Calculated properties

formula	space group	method	remark	result	experiment
Cs3FeI5	Cmmm	r2SCAN+U+rVV10	-	formation energy -1.32 eV per atom	-
SiTe4	P-4	DFT (r2SCAN)	-	magnetic moment 0.00 μB per atom	-
SrK2Si4	Ima2	DFT (r2SCAN)	-	volume 29.1 Å³ per atom	-
TiO2 (titanium dioxide)	C2/c	hybrid DFT (HSE06)	-	calculated least direct gap 5.23 eV	TiO2 (anatase, I41/amd): smallest direct gap = 3.5 eV
TiBeLiF7	P2_13	r2SCAN+U	-	shear modulus 14 GPa; Young's modulus 36 GPa	-
BiMnRhSe4	P21/c	r2SCAN+rVV10	-	volume 22.0 Å³ per atom	-
Al3CuO6	R-3	DFT (r2SCAN)	the magnetic order is undecided	magnetic moment 0.20 μB per atom	-
Bi4Zn3NiSc	P3	r2SCAN+rVV10	-	magnetic moment 0.00 μB per atom	-
La2Ge2VN5	P-42_1m	DFT (r2SCAN)	-	volume 16.2 Å³ per atom	-
antifluorite diiridium phosphide (100) surface	-	DFT (r2SCAN)	-	work function 5.12 eV	-
Bi2MnSnS6	R3	r2SCAN+rVV10	-	volume 23.8 Å³ per atom	-
Rh3B7O13Br	F-43c	hybrid DFT (HSE06)	-	formation energy -2.00 eV per atom	-
Cd3Te2Se	Imm2	r2SCAN+rVV10	-	energy given off on taking up O2 3.63 eV per molecule; mass that the first step takes up as O2 14.3 %	-
CuRhBaGe2	I-4m2	r2SCAN+rVV10	-	shear modulus 25 GPa; Young's modulus 66 GPa	-
AlMnF7	C222_1	r2SCAN+U	-	volume 10.7 Å³ per atom	-
Co6Rh4Pd9Sn	P4/mmm	DFT (r2SCAN)	-	bulk modulus 192 GPa	-